Calculated properties

compound & space group & system & method & result \\
\hline
ZnAlON & Pmc21 & - & PBEsol, with HSE06's band energies & share of electron resistivity from LA and TA phonon scattering (nearest 5%) 15 %; momentum relaxation time τm of electrons 43 fs; μn from full matrix elements, maximum over axes 300 cm²/Vs; abs(S) at ne = 10¹⁸ cm⁻³ (same model) 290 μV/K; HSE06 electron DOS effective mass 0.29 m_e; electron weighted mobility μw (mobility × DOS mass^(3/2)) 40 cm²/Vs \\
monoclinic Cu2SiS3 & Cc & - & PBEsol, with HSE06's band energies & share of electron resistivity from LA and TA phonon scattering (nearest 5%) 10 %; momentum relaxation time τm of electrons 100 fs; μn from full matrix elements, maximum over axes 670 cm²/Vs; abs(S) at ne = 10¹⁸ cm⁻³ (same model) 290 μV/K; HSE06 electron DOS effective mass 0.31 m_e; electron weighted mobility μw (mobility × DOS mass^(3/2)) 98 cm²/Vs \\
ordered CdSe0.5S0.5 & I-42d & carriers: both & PBEsol, with HSE06's band energies & share of electron resistivity from LA and TA phonon scattering (nearest 5%) 0.00 %; HSE06 electron DOS effective mass 0.14 m_e; mobility of holes along the most favourable axis, computed using full matrix elements 45 cm²/Vs; in-plane hole mobility (ab plane of a tetragonal, trigonal or hexagonal crystal) 42 cm²/Vs; μp ∥ c (uniaxial crystal) 45 cm²/Vs; hole weighted mobility μw (mobility × DOS mass^(3/2)) 40 cm²/Vs \\
chalcopyrite NaPN2 & I-42d & - & PBEsol, with HSE06's band energies & share of electron resistivity from LA and TA phonon scattering (nearest 5%) 20 %; momentum relaxation time τm of electrons 22 fs; μn from full matrix elements, maximum over axes 45 cm²/Vs; abs(S) at ne = 10¹⁸ cm⁻³ (same model) 440 μV/K; HSE06 electron DOS effective mass 0.89 m_e; electron mobility perpendicular to the c axis in a tetragonal, trigonal or hexagonal crystal 45 cm²/Vs \\
Hg2ZnS3 & Cmc21 & - & PBEsol, with HSE06's band energies & share of electron resistivity from LA and TA phonon scattering (nearest 5%) 0.00 %; momentum relaxation time τm of electrons 70 fs; μn from full matrix elements, maximum over axes 1000 cm²/Vs; abs(S) at ne = 10¹⁸ cm⁻³ (same model) 200 μV/K; HSE06 electron DOS effective mass 0.12 m_e; electron weighted mobility μw (mobility × DOS mass^(3/2)) 39 cm²/Vs \\
ordered Mg0.5Cd0.5Se & P-4m2 & - & PBEsol, with HSE06's band energies & share of electron resistivity from LA and TA phonon scattering (nearest 5%) 5 %; momentum relaxation time τm of electrons 39 fs; μn from full matrix elements, maximum over axes 390 cm²/Vs; abs(S) at ne = 10¹⁸ cm⁻³ (same model) 240 μV/K; HSE06 electron DOS effective mass 0.17 m_e; electron mobility perpendicular to the c axis in a tetragonal, trigonal or hexagonal crystal 390 cm²/Vs \\